DFT results

rhombohedral Hf₄ZrCN₄ [R3m, No. 160]
functional: SevenNet-l3i5 (machine-learned potential)
V/N: 12.0 Å3/atom

tetragonal CuGe₂ [I4/mcm, No. 140], initial structure: Fmmm
functional: DFT-PBEsol
V/N: 15.7 Å3/atom